{"compound": "c-In2O3", "system": "As_O, each chemical potential set to the energy per atom of the pure element", "method": "HSE06 hybrid DFT", "remark": "an unsure finite-size correction; not checked against measurements", "defect formation energy ΔH_D,q (q = +7, E_F = E_V) [eV]": -4.86}
{"compound": "rhombohedral BaTiO3", "system": "Bi_Ti, dopant-favourable growth limit, (Δμ_Bi, Δμ_Ti) = (-1.72, -8.81) eV with respect to the elements", "method": "r2SCAN with HSE06 band edges", "remark": "not checked against measurements", "defect formation energy ΔH_D,q (q = +1, E_F = E_V) [eV]": -1.29, "defect formation energy ΔH_D,q (q = 0, E_F = E_V) [eV]": 0.93, "defect formation energy ΔH_D,q (q = -1, E_F = E_V) [eV]": 2.85, "formation energy with the Fermi level at midgap [eV]": 0.69}